DFT results

With HSE06 + spin-orbit coupling, we obtain for positive charge carriers (holes) in orthorhombic tantalum(V) nitride a Seebeck coefficient α for a doping density of 1e+18/cm³ at 900 K of 679 uV/K, a Seebeck coefficient α for a doping density of 1e+19/cm³ at 900 K of 481 uV/K, a Seebeck coefficient α for a doping density of 1e+20/cm³ at 900 K of 285 uV/K and a Seebeck coefficient α for a doping density of 1e+21/cm³ at 900 K of 107 uV/K.